Simulation summary

| Formula | Symmetry | System | Theory | Remark | Isotropic ²⁷Al hyperfine coupling a [MHz] | Axial ²⁷Al hyperfine coupling b (A∥ = a + 2b) [MHz] |
|---|---|---|---|---|---|---|
| α-Al2O3 | R-3c | Hf on Al's site next to La on Al's site, charge 0, spin 1/2, about C3 symmetry, nucleus: Al with 6 O at 1.82 to 1.99 Å, 2.89 Å from the atom with the most spin, mean of 3 alike | PBEsol on HSE06 geometries | the isotropic part lacks core polarization | 7.06 | 0.41 |
| 2H-aluminium nitride | - | calcium incorporated on the aluminum sublattice neighboring calcium incorporated on the aluminum sublattice, charge -1, spin 1/2, about Cs symmetry, nucleus: Al with 4 N at 1.84 to 1.89 Å, 1.84 Å from the atom with the most spin, mean of 2 alike | HSE06 | the isotropic part lacks core polarization | -28.9 | 0.96 |